Computed values

Ac3BC2N [Cmcm]
functional: r²SCAN
volume: 21.7 Å³/atom

Mo2ZrO8 [P4/nnc]
functional: r²SCAN
density: 4.13 g/cm³
energy above competing phases: 14 meV/atom
cohesive energy: 6.13 eV/atom
experiment: Mo2ZrO8 (phase not stated): density = 3.9 g/cm³

columbite-type V2ZnO6
functional: r2SCAN+rVV10
net magnetic moment: 0.00 μB/atom

Ga2AlGe3As3O18 [P321]
functional: r2SCAN+rVV10
mean electron effective mass: 0.23 m_e

AlGaTe2 [I4/mcm]
functional: r2SCAN+rVV10
density: 5.18 g/cm³
cohesive energy: 3.26 eV/atom

La5Th3Ge6 [R3]
functional: r²SCAN
shear modulus: 30 GPa
Young's modulus: 78 GPa

TaSnBaNaO6 [P42/mmc], (114) facet
functional: r²SCAN
surface energy: 1.70 J/m2

AlInAs2 [Pna21]
functional: r²SCAN
formation energy: -0.50 eV/atom

AlGa7In2As10 [P1], H in an interstitial position
functional: the study of a defect (r2SCAN+rVV10, against HSE06's band edges)
defect's formation energy in mid-gap, under the growth that favours it: 1.93 eV

alpha-AlLiO2 [R-3m], (10-17) facet
functional: r²SCAN
surface energy: 1.26 J/m2

Y2BaTe4 [I-42d]
functional: r2SCAN+rVV10
net magnetic moment: 0.00 μB/atom

IrSnBr5 [P21], (001) facet
functional: r²SCAN
surface energy: 0.03 J/m2

Fe6GeSb3 [P63/m]
functional: r²SCAN
largest atomic moment: 2.84 μB
magnetisation: 1.12 T
size of the spin polarisation at Fermi level: 37 %
lead of parallel spins over the best other order: 56 meV per magnetic atom

K7AgCrV8Te7O48 [P3]
functional: r²SCAN
formation energy: -1.81 eV/atom

MnScSi [P-62m]
functional: SCAN
formation energy: -0.65 eV/atom

Na2SnS3 [C2/m]
functional: r²SCAN
calculated least direct gap: 2.22 eV

Cu5Pt2 [C2/m]
functional: r²SCAN
bulk modulus: 191 GPa

TlSbO3 [R3m]
functional: an optimally tuned hybrid (PBE-based, with a spin-orbit correction)
calculated excess of the least direct gap over the band gap, by the optimally tuned hybrid: 0.39 eV

Sn3Sb2SeI4 [R3m], (11-20) facet
functional: r2SCAN+rVV10
surface energy: 0.32 J/m2

Mg6B14O30S [F23]
functional: r²SCAN
bulk modulus: 156 GPa

YOBr [C2/m]
functional: r²SCAN
formation energy: -3.17 eV/atom

SnCa3S4 [Pm-3m], (210) facet
functional: r²SCAN
surface energy: 0.62 J/m2

Al4PdFe3 [P4/mmm]
functional: r²SCAN
density: 6.09 g/cm³
energy above competing phases: 42 meV/atom
cohesive energy: 4.43 eV/atom
states at Fermi level: 0.26 per eV per atom

LiMg2InTe4 [I-4]
functional: HSE06+D3
formation energy: -0.83 eV/atom